r2SCAN gives NiTiVS4 in Cm a cell volume per atom of 16.3 Å^3/atom.
r2SCAN+rVV10 gives Rb2SiTe3 in C2/m a ΔE_hull of 10 meV/atom, an E_coh of 3.12 eV atom⁻¹, a density ρ of 4.01 g/cc and a spin-orbit-corrected formation energy per atom of -0.786 eV atom⁻¹.
r2SCAN+rVV10 gives Ba3GaO in Pnma a Ba 5d contribution to N(EF) in states per eV per Ba atom of 0.64, a Ga 4s contribution to N(EF) in states per eV per Ga atom of 0.018, a Ga 4p contribution to N(EF) in states per eV per Ga atom of 1.96 and an O 2p contribution to N(EF) in states per eV per O atom of 0.018.
r2SCAN+rVV10 predicts that C10H10CdCl2N2S2 in C2/c has a ΔE_hull of 203 meV/atom, an E_coh of 4.64 eV atom⁻¹ and a density ρ of 2.01 g/cc.
r2SCAN gives TiAgZn in P4/nmm a cell volume per atom of 16.1 Å^3/atom.
r2SCAN+rVV10 gives KNaPb2Br6 in R3 an n-type DOS effective mass of 3.2 mₑ, an effective density of states for electrons at T = 300 K of 1.4e+20 cm^-3, a CB1–CB2 separation of 0.00 eV, an effective mass (holes) of 0.61 mₑ, a m*_DOS,h of 0.58 mₑ and a hole effective density of states (Nv) at 300 K of 1.1e+19 cm^-3.
HSE06 gives ClF in P2_1/c a calculated energy band gap of 3.81 eV.
r2SCAN predicts that La3Pd3Cu in C2/m has a principal EFG component Vzz at the Cu site of 6.51 ×10²¹ V/m², a Cu quadrupolar asymmetry parameter ηQ of 0.35, a magnitude of CQ(Cu) of 34.6 MHz and a maximum copper nuclear quadrupole resonance (NQR) frequency of 17.7 MHz.
r2SCAN predicts that TiTaMn2 in P4/mmm has a NN Ti–Mn separation of 2.60 Å and a NN Ta–Mn separation of 2.61 Å.
r2SCAN gives NbNiRuZn in F-43m a CIE L* of 79, a CIE 1976 a* coordinate of 0.00, a CIELAB b* (+ yellow, − blue) of 0.00 and a colour coordinate C* (CIELAB) of 1.
r2SCAN gives Sc2Ru2Ga in Immm an average Bader volume of Sc of 11.2 Å³, an average Bader volume of Ru of 23.9 Å³ and an average Bader volume of Ga of 17.3 Å³.
r2SCAN+rVV10 gives GeS in Amm2 an average Bader volume of Ge of 18.2 Å³ and an average Bader volume of S of 24.6 Å³.